Computed values

Compound	Space group	Theory	Cell volume per atom [A^3/atom]
BaMgZrSe4	P4/nbm, #125	PET-OMat-S (machine-learned potential)	33.2